## gaseous AlMe(Me-amd), name: (N,N'-dimethylacetamidinato)(methyl)aluminium
binary-encounter-Bethe (BEB) theory on Hartree-Fock orbitals with an ωB97M-V threshold results
remark: not checked against measurements
total electron impact ionisation cross-section at 50 eV: 19.2 Å²
total electron impact ionisation cross-section at 70 eV: 20.2 Å²
total electron impact ionisation cross-section at 100 eV: 19.4 Å²
total electron impact ionisation cross-section at 200 eV: 15.3 Å²
total electron impact ionisation cross-section at 500 eV: 8.87 Å²
total electron impact ionisation cross-section at 1000 eV: 5.36 Å²

## gaseous Ta(SH)2, name: bis(sulfanyl)tantalum
binary-encounter-Bethe (BEB) theory on Hartree-Fock orbitals with an ωB97M-V threshold results
remark: not checked against measurements; Hartree-Fock's electronic state may differ from DFT's; a ground state's spin is unsure
total electron impact ionisation cross-section at 50 eV: 13.1 Å²
total electron impact ionisation cross-section at 70 eV: 13.1 Å²
total electron impact ionisation cross-section at 100 eV: 12.3 Å²
total electron impact ionisation cross-section at 200 eV: 9.22 Å²
total electron impact ionisation cross-section at 500 eV: 5.20 Å²
total electron impact ionisation cross-section at 1000 eV: 3.10 Å²

## gaseous Ga(allyl), name: (allyl)gallium
binary-encounter-Bethe (BEB) theory on Hartree-Fock orbitals with an ωB97M-V threshold results
remark: not checked against measurements
total electron impact ionisation cross-section at 50 eV: 10.8 Å²
total electron impact ionisation cross-section at 70 eV: 11.1 Å²
total electron impact ionisation cross-section at 100 eV: 10.7 Å²
total electron impact ionisation cross-section at 200 eV: 8.38 Å²
total electron impact ionisation cross-section at 500 eV: 5.02 Å²
total electron impact ionisation cross-section at 1000 eV: 3.11 Å²

## gaseous TaS, name: tantalum monosulfide
binary-encounter-Bethe (BEB) theory on Hartree-Fock orbitals with an ωB97M-V threshold results
remark: not checked against measurements; Hartree-Fock's electronic state may differ from DFT's; a ground state's spin is unsure
total electron impact ionisation cross-section at 50 eV: 9.61 Å²
total electron impact ionisation cross-section at 70 eV: 9.43 Å²
total electron impact ionisation cross-section at 100 eV: 8.67 Å²
total electron impact ionisation cross-section at 200 eV: 6.42 Å²
total electron impact ionisation cross-section at 500 eV: 3.60 Å²
total electron impact ionisation cross-section at 1000 eV: 2.14 Å²

## gaseous HfF(NMe2)2, name: bis(dimethylamido)fluorohafnium
binary-encounter-Bethe (BEB) theory on Hartree-Fock orbitals with an ωB97M-V threshold results
remark: not checked against measurements; Hartree-Fock's electronic state may differ from DFT's
total electron impact ionisation cross-section at 50 eV: 19.0 Å²
total electron impact ionisation cross-section at 70 eV: 20.3 Å²
total electron impact ionisation cross-section at 100 eV: 20.0 Å²
total electron impact ionisation cross-section at 200 eV: 16.2 Å²
total electron impact ionisation cross-section at 500 eV: 9.67 Å²
total electron impact ionisation cross-section at 1000 eV: 5.90 Å²

## gaseous SnEt3, name: triethyltin
binary-encounter-Bethe (BEB) theory on Hartree-Fock orbitals with an ωB97M-V threshold results
remark: not checked against measurements
total electron impact ionisation cross-section at 50 eV: 20.4 Å²
total electron impact ionisation cross-section at 70 eV: 21.2 Å²
total electron impact ionisation cross-section at 100 eV: 20.3 Å²
total electron impact ionisation cross-section at 200 eV: 15.6 Å²
total electron impact ionisation cross-section at 500 eV: 8.96 Å²
total electron impact ionisation cross-section at 1000 eV: 5.38 Å²

## gaseous AlH(OMe), name: hydrido(methoxo)aluminium
binary-encounter-Bethe (BEB) theory on Hartree-Fock orbitals with an ωB97M-V threshold results
remark: not checked against measurements
total electron impact ionisation cross-section at 50 eV: 7.59 Å²
total electron impact ionisation cross-section at 70 eV: 7.89 Å²
total electron impact ionisation cross-section at 100 eV: 7.58 Å²
total electron impact ionisation cross-section at 200 eV: 5.93 Å²
total electron impact ionisation cross-section at 500 eV: 3.45 Å²
total electron impact ionisation cross-section at 1000 eV: 2.08 Å²

## gaseous As(OMe)2, name: dimethoxoarsenic
binary-encounter-Bethe (BEB) theory on Hartree-Fock orbitals with an ωB97M-V threshold results
remark: not checked against measurements
total electron impact ionisation cross-section at 50 eV: 10.8 Å²
total electron impact ionisation cross-section at 70 eV: 11.7 Å²
total electron impact ionisation cross-section at 100 eV: 11.6 Å²
total electron impact ionisation cross-section at 200 eV: 9.42 Å²
total electron impact ionisation cross-section at 500 eV: 5.63 Å²
total electron impact ionisation cross-section at 1000 eV: 3.44 Å²

## gaseous Mo(C2H4)(CO)2, name: dicarbonyl(ethylene)molybdenum
binary-encounter-Bethe (BEB) theory on Hartree-Fock orbitals with an ωB97M-V threshold results
remark: not checked against measurements; Hartree-Fock's electronic state may differ from DFT's
total electron impact ionisation cross-section at 50 eV: 15.9 Å²
total electron impact ionisation cross-section at 70 eV: 16.9 Å²
total electron impact ionisation cross-section at 100 eV: 16.6 Å²
total electron impact ionisation cross-section at 200 eV: 13.5 Å²
total electron impact ionisation cross-section at 500 eV: 8.06 Å²
total electron impact ionisation cross-section at 1000 eV: 4.93 Å²

## gaseous SiCl3(NH3), name: amminetrichlorosilicon
binary-encounter-Bethe (BEB) theory on Hartree-Fock orbitals with an ωB97M-V threshold results
remark: not checked against measurements
total electron impact ionisation cross-section at 50 eV: 14.7 Å²
total electron impact ionisation cross-section at 70 eV: 15.4 Å²
total electron impact ionisation cross-section at 100 eV: 14.7 Å²
total electron impact ionisation cross-section at 200 eV: 11.4 Å²
total electron impact ionisation cross-section at 500 eV: 6.53 Å²
total electron impact ionisation cross-section at 1000 eV: 3.92 Å²

## gaseous Si(NMe2)2(OEt), name: bis(dimethylamido)(ethoxo)silicon
binary-encounter-Bethe (BEB) theory on Hartree-Fock orbitals with an ωB97M-V threshold results
remark: not checked against measurements
total electron impact ionisation cross-section at 50 eV: 23.2 Å²
total electron impact ionisation cross-section at 70 eV: 24.9 Å²
total electron impact ionisation cross-section at 100 eV: 24.4 Å²
total electron impact ionisation cross-section at 200 eV: 19.6 Å²
total electron impact ionisation cross-section at 500 eV: 11.5 Å²
total electron impact ionisation cross-section at 1000 eV: 7.00 Å²

## gaseous Si(NMe2)2(OiPr), name: bis(dimethylamido)(isopropoxo)silicon
binary-encounter-Bethe (BEB) theory on Hartree-Fock orbitals with an ωB97M-V threshold results
remark: not checked against measurements
total electron impact ionisation cross-section at 50 eV: 25.5 Å²
total electron impact ionisation cross-section at 70 eV: 27.4 Å²
total electron impact ionisation cross-section at 100 eV: 26.9 Å²
total electron impact ionisation cross-section at 200 eV: 21.5 Å²
total electron impact ionisation cross-section at 500 eV: 12.7 Å²
total electron impact ionisation cross-section at 1000 eV: 7.69 Å²

## gaseous Nb(NtBu), name: (tert-butylimido)niobium
binary-encounter-Bethe (BEB) theory on Hartree-Fock orbitals with an ωB97M-V threshold results
remark: not checked against measurements; Hartree-Fock's electronic state may differ from DFT's
total electron impact ionisation cross-section at 50 eV: 18.5 Å²
total electron impact ionisation cross-section at 70 eV: 19.1 Å²
total electron impact ionisation cross-section at 100 eV: 18.3 Å²
total electron impact ionisation cross-section at 200 eV: 14.3 Å²
total electron impact ionisation cross-section at 500 eV: 8.31 Å²
total electron impact ionisation cross-section at 1000 eV: 5.02 Å²

## gaseous W(CO)3, name: tricarbonyltungsten
binary-encounter-Bethe (BEB) theory on Hartree-Fock orbitals with an ωB97M-V threshold results
remark: not checked against measurements; Hartree-Fock's electronic state may differ from DFT's
total electron impact ionisation cross-section at 50 eV: 13.4 Å²
total electron impact ionisation cross-section at 70 eV: 14.3 Å²
total electron impact ionisation cross-section at 100 eV: 14.2 Å²
total electron impact ionisation cross-section at 200 eV: 11.7 Å²
total electron impact ionisation cross-section at 500 eV: 7.13 Å²
total electron impact ionisation cross-section at 1000 eV: 4.39 Å²

## gaseous SiMe2(NCO), name: (isocyanato)dimethylsilicon
binary-encounter-Bethe (BEB) theory on Hartree-Fock orbitals with an ωB97M-V threshold results
remark: not checked against measurements
total electron impact ionisation cross-section at 50 eV: 11.8 Å²
total electron impact ionisation cross-section at 70 eV: 12.7 Å²
total electron impact ionisation cross-section at 100 eV: 12.5 Å²
total electron impact ionisation cross-section at 200 eV: 10.0 Å²
total electron impact ionisation cross-section at 500 eV: 5.95 Å²
total electron impact ionisation cross-section at 1000 eV: 3.62 Å²

## gaseous HfCl2Br, name: bromodichlorohafnium
binary-encounter-Bethe (BEB) theory on Hartree-Fock orbitals with an ωB97M-V threshold results
remark: not checked against measurements; Hartree-Fock's electronic state may differ from DFT's
total electron impact ionisation cross-section at 50 eV: 13.4 Å²
total electron impact ionisation cross-section at 70 eV: 13.8 Å²
total electron impact ionisation cross-section at 100 eV: 13.2 Å²
total electron impact ionisation cross-section at 200 eV: 10.1 Å²
total electron impact ionisation cross-section at 500 eV: 5.79 Å²
total electron impact ionisation cross-section at 1000 eV: 3.47 Å²

## gaseous CoH(chd), name: (1,3-cyclohexadiene)hydridocobalt
binary-encounter-Bethe (BEB) theory on Hartree-Fock orbitals with an ωB97M-V threshold results
remark: not checked against measurements; Hartree-Fock's electronic state may differ from DFT's
total electron impact ionisation cross-section at 50 eV: 15.2 Å²
total electron impact ionisation cross-section at 70 eV: 16.4 Å²
total electron impact ionisation cross-section at 100 eV: 16.2 Å²
total electron impact ionisation cross-section at 200 eV: 13.4 Å²
total electron impact ionisation cross-section at 500 eV: 8.17 Å²
total electron impact ionisation cross-section at 1000 eV: 5.06 Å²

## gaseous Bi(OMe)2, name: dimethoxobismuth
binary-encounter-Bethe (BEB) theory on Hartree-Fock orbitals with an ωB97M-V threshold results
remark: not checked against measurements
total electron impact ionisation cross-section at 50 eV: 12.0 Å²
total electron impact ionisation cross-section at 70 eV: 12.8 Å²
total electron impact ionisation cross-section at 100 eV: 12.6 Å²
total electron impact ionisation cross-section at 200 eV: 10.1 Å²
total electron impact ionisation cross-section at 500 eV: 5.98 Å²
total electron impact ionisation cross-section at 1000 eV: 3.64 Å²

## gaseous Zn(dmae), name: (2-dimethylaminoethoxo)zinc
binary-encounter-Bethe (BEB) theory on Hartree-Fock orbitals with an ωB97M-V threshold results
remark: not checked against measurements
total electron impact ionisation cross-section at 50 eV: 15.0 Å²
total electron impact ionisation cross-section at 70 eV: 16.2 Å²
total electron impact ionisation cross-section at 100 eV: 16.2 Å²
total electron impact ionisation cross-section at 200 eV: 13.4 Å²
total electron impact ionisation cross-section at 500 eV: 8.34 Å²
total electron impact ionisation cross-section at 1000 eV: 5.22 Å²

## gaseous CBrI2, name: bromodiiodomethyl radical
binary-encounter-Bethe (BEB) theory on Hartree-Fock orbitals with an ωB97M-V threshold results
remark: not checked against measurements
total electron impact ionisation cross-section at 50 eV: 15.6 Å²
total electron impact ionisation cross-section at 70 eV: 15.6 Å²
total electron impact ionisation cross-section at 100 eV: 14.4 Å²
total electron impact ionisation cross-section at 200 eV: 10.6 Å²
total electron impact ionisation cross-section at 500 eV: 5.88 Å²
total electron impact ionisation cross-section at 1000 eV: 3.48 Å²

## gaseous Sb(NMe2)3, name: tris(dimethylamido)antimony
binary-encounter-Bethe (BEB) theory on Hartree-Fock orbitals with an ωB97M-V threshold results
remark: not checked against measurements
total electron impact ionisation cross-section at 50 eV: 26.0 Å²
total electron impact ionisation cross-section at 70 eV: 27.5 Å²
total electron impact ionisation cross-section at 100 eV: 26.7 Å²
total electron impact ionisation cross-section at 200 eV: 21.1 Å²
total electron impact ionisation cross-section at 500 eV: 12.3 Å²
total electron impact ionisation cross-section at 1000 eV: 7.44 Å²

## gaseous GeH, name: germylidyne radical
binary-encounter-Bethe (BEB) theory on Hartree-Fock orbitals with an ωB97M-V threshold results
remark: not checked against measurements
total electron impact ionisation cross-section at 50 eV: 5.05 Å²
total electron impact ionisation cross-section at 70 eV: 4.77 Å²
total electron impact ionisation cross-section at 100 eV: 4.22 Å²
total electron impact ionisation cross-section at 200 eV: 2.94 Å²
total electron impact ionisation cross-section at 500 eV: 1.56 Å²
total electron impact ionisation cross-section at 1000 eV: 0.907 Å²

## gaseous Ni(CO)2(NCMe), name: (acetonitrile)dicarbonylnickel
binary-encounter-Bethe (BEB) theory on Hartree-Fock orbitals with an ωB97M-V threshold results
remark: not checked against measurements; its ionization threshold is unsure; Hartree-Fock's electronic state may differ from DFT's
total electron impact ionisation cross-section at 50 eV: 12.2 Å²
total electron impact ionisation cross-section at 70 eV: 13.9 Å²
total electron impact ionisation cross-section at 100 eV: 14.4 Å²
total electron impact ionisation cross-section at 200 eV: 12.8 Å²
total electron impact ionisation cross-section at 500 eV: 8.34 Å²
total electron impact ionisation cross-section at 1000 eV: 5.31 Å²

## gaseous V(OMe)3, name: trimethoxovanadium
binary-encounter-Bethe (BEB) theory on Hartree-Fock orbitals with an ωB97M-V threshold results
remark: not checked against measurements; Hartree-Fock's electronic state may differ from DFT's
total electron impact ionisation cross-section at 50 eV: 14.4 Å²
total electron impact ionisation cross-section at 70 eV: 15.8 Å²
total electron impact ionisation cross-section at 100 eV: 16.0 Å²
total electron impact ionisation cross-section at 200 eV: 13.4 Å²
total electron impact ionisation cross-section at 500 eV: 8.26 Å²
total electron impact ionisation cross-section at 1000 eV: 5.11 Å²